Simulation summary

Within SevenNet-l3i5 (machine-learned potential), Zn3CdS3Se (space group R3m, #160) (remark: without LO-TO splitting) is found to have a highest Γ-point phonon frequency of 310 cm-1.

Within GGA-PBEsol, Al2AgNaS4 (space group I-4, #82) (ε_biax = +2% in the (001) plane) is found to have a volume per atom of 21.6 Å^3/atom.

Within optB88-vdW, Al2GaTi (space group I4/mmm, #139) is found to have a volume per atom of 16.1 Å^3/atom.

Y6P3TeS2 (space group C2/m, #12) was studied in r²SCAN, where its density of states N(E) averaged over approximately EF ± 0.4 eV equals 0.327 states/eV per atom.